Calculated properties

1. HfZrSi2O8 [I-4m2]: DD-r2SCANH with spin-orbit coupling computed Eg 7.86 eV
2. hexagonal magnesium monoxide (MgO) [P63/mmc], (10-12) facet: r²SCAN surface energy 2.08 J/m2; vs lab value: MgO (Fm-3m): mean surface energy 1.2 J/m² (approximate)
3. orthorhombic Rh3In5AlTe (1 0 1) [Fmm2]: PBEsol surface energy 1.05 J/m2
4. monoclinic Sr7NiSn8O24 [Pm]: r2SCANh volume 13.1 Å³ per atom